Calculated properties

| formula | space group | system | functional | remark | net magnetic moment μ [μB/atom] |
|---|---|---|---|---|---|
| cubic Mn$_2$FeSi | #216 | - | HSE06 | not the ground state | 2.74 |
| orthorhombic MnPt$_3$O$_6$ | #65 | - | HISS | not the ground state | 0.50 |
| L12 Fe3Ga | Pm-3m | - | HSE06 | - | 2.02 |
| rhombohedral GdFClI | #160 | - | r2SCAN+D3(BJ) | - | 1.75 |
| L12 Co$_3$Pt | - | - | HSEsol | - | 1.56 |
| orthorhombic WRuCoPt | #47 | on the lattice of WRuCoNi | LDA | - | 0.00 |
| tetragonal Pd$_2$CoAu | #123 | - | HSE06 | - | 0.68 |
| rhombohedral NaLi$_2$MoF$_6$ | #148 | +3% uniaxial strain along [0001] | mBJ | - | 0.30 |
| triclinic CuAgSe$_4$O$_{10}$ | #2 | - | HISS | - | 0.00 |
| orthorhombic Ag$_2$FeSnS$_4$ | #42 | - | optB86b-vdW | - | 0.00 |
| NiRe2O8 | P-3m1 | +3% biaxial strain in the (0001) plane, other dimensions held | mBJ | - | 0.18 |
| cubic Ni$_4$SnSiO$_8$ | #216 | - | AM05+SOC | - | 0.57 |
| tetragonal Rb$_2$CrBr$_4$ | #139 | - | HISS | - | 0.57 |
| cubic Ni$_7$Ge | #225 | - | MS-B86bl | - | 0.45 |
| cubic NiSiP | #216 | on the lattice of NiAlP | r²SCAN | - | 0.00 |
| Ca2NiPd | Fm-3m | on the lattice of Ca2PtPd | TPSS | doubtful | 0.00 |
| cubic Cr$_2$MoCo | #225 | - | r²SCAN | doubtful | 0.83 |
| tetragonal NbNi | #123 | on the lattice of VNi | r2SCAN+SOC | - | 0.01 |
| tetragonal Rb$_2$MnI$_4$ | #139 | -1.5% biaxial strain in the (001) plane | r²SCAN | - | 0.00 |
| orthorhombic Fe$_5$Sn | #65 | on the lattice of Fe5Ge | r²SCAN | - | 2.11 |
| TiVS4 | P2/m | on the lattice of HfVS4 | rVV10 | - | 0.17 |
| rhombohedral KSmSe$_2$ | #166 | - | LDA | - | 1.25 |
| trigonal CrSeTe | #156 | - | vdW-DF-cx | - | 0.80 |
| tetragonal Pt$_2$CoIn | #123 | on the lattice of Pt2AuIn | r²SCAN | - | 0.53 |